DFT results

MACE-MPA-0+D3(BJ) (machine-learned potential) run on Mg6SeTe5 (R3) (remark: without LO-TO splitting) finished: top optical phonon = 266 cm-1
DFT (r2SCAN) run on rhombohedral CrV3Ta2 (R-3m, #166) (remark: without LO-TO splitting) finished: top optical phonon = 395 cm-1
PET-OMAD-S (machine-learned potential) run on orthorhombic Al2GaAs3 (Immm, #71) (remark: without LO-TO splitting) finished: top optical phonon = 229 cm-1
SevenNet-0 (machine-learned potential) run on V2CGe (C2/m) (remark: doubtful; without LO-TO splitting) finished: top optical phonon = 499 cm-1
DFT (r2SCAN) run on hexagonal AlTa3B8 (P6/mmm, #191) (remark: without LO-TO splitting) finished: top optical phonon = 892 cm-1
SevenNet-l3i5 (machine-learned potential) run on trigonal ZrTiY (P3m1, #156), fixed YScZr cell (remark: without LO-TO splitting) finished: top optical phonon = 165 cm-1
DFT (r2SCAN) run on tetragonal PbMoY (P4/nmm, #129) (remark: without LO-TO splitting) finished: top optical phonon = 215 cm-1
DFT (r2SCAN) run on Heusler ScCu2In (Fm-3m), +2% biaxial strain in the (001) plane (remark: without LO-TO splitting) finished: top optical phonon = 240 cm-1
PET-OMat-S (machine-learned potential) run on In2Te (C2/m) (remark: doubtful; without LO-TO splitting) finished: top optical phonon = 100 cm-1
DFT (r2SCAN) run on KAlSeTe (I212121), +3.6% uniaxial strain along [010] (remark: without LO-TO splitting) finished: top optical phonon = 376 cm-1
MACE-MPA-0 (machine-learned potential) run on Cs2MgC2O6 (R-3m) (remark: without LO-TO splitting) finished: top optical phonon = 1357 cm-1
PET-OMat-S (machine-learned potential) run on Hf3InN (Pm-3m) (remark: without LO-TO splitting) finished: top optical phonon = 479 cm-1